Crystal; Space group; System; Theory; Result
monoclinic Sc8RuSi7O28; Cm; -; r2SCAN0; computed energy gap 4.06 eV
tetragonal Li2Sr2Nb3O10; I4/mmm; -; r²SCAN; "crystallographic density D_x 5.03 g/cm3; energy above the lowest-energy combination of other phases 10 meV/atom; cohesive energy 6.19 eV per atom; density of states at the Fermi level 0.18 per eV per atom"
hexagonal Zn2Mo3O8; P63mc; Al_Mo center; the study of a defect (r2SCAN, along one configuration coordinate); "full width at half maximum of the defect emission at 300 K 0.53 eV; Huang-Rhys factor of the defect 9.5"
monoclinic Bi3SbS6; P21/m; -; HSE06 with spin-orbit coupling; "ΔE_g (smallest vertical gap minus band gap, HSE06 with SOC) 0.08 eV; spin–orbit lowering of the HSE06 gap E_g 0.33 eV"
Fe3Co4Si; I4/mmm; -; r²SCAN; "elongation of the Wulff shape 1; flatness of the Wulff construction 1.01; weighted surface energy of the Wulff shape 2.586 J m⁻²; formation energy of a 5-nanometer particle -0.075 eV per atom; equilibrium morphology sphericity 0.95"
orthorhombic ThHf3N5; Cmcm; -; r²SCAN; bulk modulus 235 GPa
monoclinic ordered Sb2Te1.5Se1.5; Cm; -; optB86b-vdW; atomic volume 29.9 A^3/atom
rhombohedral HfZrCN; R3m; -; r²SCAN; ΔE_f -1.55 eV per atom